Calculations on the (110) surface of Hg2SnSe4 in I-4 (ending in half a plane of Se over Hg, from the bulk band edges) with r2SCAN+rVV10 yield an ionization potential (IP) of 5.72 eV.